DFT results

* BiAlSe<sub>2</sub> [R-3m, #166]: r²SCAN+rVV10 principal component of the electric field gradient at the bismuth site 59.1 ×10²¹ V/m², Bi quadrupolar asymmetry parameter η<sub>Q</sub> 0.00, absolute value of the nuclear quadrupole coupling constant of bismuth 603 MHz, highest NQR transition frequency for Bi 100 MHz, principal component of the electric field gradient at the aluminum site 0.01 ×10²¹ V/m², principal component of the electric field gradient at the selenium site 9.40 ×10²¹ V/m²
* NaUBr<sub>6</sub> [C2, #5]: r²SCAN+U principal component of the electric field gradient at the sodium site -0.31 ×10²¹ V/m², Na quadrupolar asymmetry parameter η<sub>Q</sub> 0.15, absolute value of the nuclear quadrupole coupling constant of sodium 0.784 MHz, highest NQR transition frequency for Na 0.393 MHz
* Ta<sub>2</sub>V<sub>3</sub>Ge [P6<sub>3</sub>/mmc, #194]: r2SCAN principal component of the electric field gradient at the tantalum site -13.0 ×10²¹ V/m², Ta quadrupolar asymmetry parameter η<sub>Q</sub> 0.00, absolute value of the nuclear quadrupole coupling constant of tantalum 999 MHz, highest NQR transition frequency for Ta 214 MHz, principal component of the electric field gradient at the vanadium site 2.12 ×10²¹ V/m², V quadrupolar asymmetry parameter η<sub>Q</sub> 0.27
* zirconium tungstate [C2/m, #12]: r²SCAN+rVV10 principal component of the electric field gradient at the zirconium site 4.09 ×10²¹ V/m², Zr quadrupolar asymmetry parameter η<sub>Q</sub> 0.30, absolute value of the nuclear quadrupole coupling constant of zirconium 17.4 MHz, highest NQR transition frequency for Zr 5.13 MHz, principal component of the electric field gradient at the tungsten site -19.2 ×10²¹ V/m², W quadrupolar asymmetry parameter η<sub>Q</sub> 0.99
* CaMgCuGe<sub>2</sub> [I-4m2, #119]: r2SCAN principal component of the electric field gradient at the calcium site 0.66 ×10²¹ V/m², Ca quadrupolar asymmetry parameter η<sub>Q</sub> 0.00, absolute value of the nuclear quadrupole coupling constant of calcium 0.656 MHz, highest NQR transition frequency for Ca 0.141 MHz, principal component of the electric field gradient at the magnesium site -0.79 ×10²¹ V/m², Mg quadrupolar asymmetry parameter η<sub>Q</sub> 0.00
* Sr<sub>2</sub>ScPd<sub>3</sub>Sb<sub>4</sub> [P-4m2, #115]: r2SCAN principal component of the electric field gradient at the strontium site 1.98 ×10²¹ V/m², Sr quadrupolar asymmetry parameter η<sub>Q</sub> 0.35, absolute value of the nuclear quadrupole coupling constant of strontium 14.6 MHz, highest NQR transition frequency for Sr 2.40 MHz, principal component of the electric field gradient at the scandium site 0.37 ×10²¹ V/m², Sc quadrupolar asymmetry parameter η<sub>Q</sub> 0.00
* Zn<sub>3</sub>MnO<sub>4</sub> [Pmn2<sub>1</sub>, #31]: r²SCAN+U principal component of the electric field gradient at the manganese site 0.65 ×10²¹ V/m², Mn quadrupolar asymmetry parameter η<sub>Q</sub> 0.35, absolute value of the nuclear quadrupole coupling constant of manganese 5.15 MHz, highest NQR transition frequency for Mn 1.51 MHz
* copper(III) fluoride [P6<sub>3</sub>22, #182]: r2SCAN principal component of the electric field gradient at the copper site -0.027 ×10²¹ V/m², Cu quadrupolar asymmetry parameter η<sub>Q</sub> 0.00, absolute value of the nuclear quadrupole coupling constant of copper 0.145 MHz, highest NQR transition frequency for Cu 0.073 MHz, principal component of the electric field gradient at the fluorine site 20.2 ×10²¹ V/m², F quadrupolar asymmetry parameter η<sub>Q</sub> 0.39
* Rb<sub>4</sub>MgU<sub>3</sub>O<sub>12</sub> [Im-3m, #229]: r2SCAN principal component of the electric field gradient at the rubidium site -0.50 ×10²¹ V/m², Rb quadrupolar asymmetry parameter η<sub>Q</sub> 0.00, absolute value of the nuclear quadrupole coupling constant of rubidium 1.61 MHz, highest NQR transition frequency for Rb 0.806 MHz, principal component of the electric field gradient at the magnesium site 0.00 ×10²¹ V/m², principal component of the electric field gradient at the uranium site 24.0 ×10²¹ V/m²
* NiHf<sub>3</sub>S<sub>6</sub> [R-3, #148]: r2SCAN principal component of the electric field gradient at the nickel site 1.14 ×10²¹ V/m², Ni quadrupolar asymmetry parameter η<sub>Q</sub> 0.34, absolute value of the nuclear quadrupole coupling constant of nickel 4.45 MHz, highest NQR transition frequency for Ni 2.27 MHz, principal component of the electric field gradient at the sulfur site 3.72 ×10²¹ V/m², S quadrupolar asymmetry parameter η<sub>Q</sub> 0.38
* La<sub>2</sub>IrPt [P-3m1, #164]: r2SCAN principal component of the electric field gradient at the lanthanum site 13.5 ×10²¹ V/m², La quadrupolar asymmetry parameter η<sub>Q</sub> 0.00, absolute value of the nuclear quadrupole coupling constant of lanthanum 67.1 MHz, highest NQR transition frequency for La 14.4 MHz
* K<sub>2</sub>Cu<sub>3</sub>CoF<sub>12</sub> [P-1, #2]: r²SCAN+U principal component of the electric field gradient at the potassium site -2.18 ×10²¹ V/m², K quadrupolar asymmetry parameter η<sub>Q</sub> 0.91, absolute value of the nuclear quadrupole coupling constant of potassium 3.18 MHz, highest NQR transition frequency for K 1.80 MHz, principal component of the electric field gradient at the cobalt site 10.7 ×10²¹ V/m², Co quadrupolar asymmetry parameter η<sub>Q</sub> 0.26